Calculated properties

| Crystal | Case | Functional | Remark | Result |
|---|---|---|---|---|
| amorphous InGaZnO_x (In/Ga/Zn molar ratio 1/1/2) | In atom (bonded to 6 O; 3.93 Å from the defect) at an O vacancy with one H 2.1 Å away (charge -1; as H on metal; the missing O was bonded to 1 Ga and 3 Zn; the metals nearest to the vacant site are Ga at 1.5 Å, Zn at 1.7 Å, Zn at 1.8 Å, Zn at 2.0 Å and Zn at 3.3 Å) | r2SCAN | such values missed their lab check, which had only other elements; a learned potential made the glass; it may ionize in a larger cell; metals trap two of the electrons, and in HSE06 such forms are almost never as stable as charge +1 | ¹¹⁵In quadrupole coupling C_Q (eQV_zz/h) -230 MHz; η (EFG) 0.51 |
| gas-phase protolysis NbH3Cp2 + HI → NbH3CpI + CpH | - | ωB97M-V on a saddle from the learned potential OrbMol-v2 | not checked against measurements; DFT didn't confirm this saddle | electronic energy of the transition state for step 1 of 2 on the singlet pathway relative to the separated reactants 109.3 kJ/mol |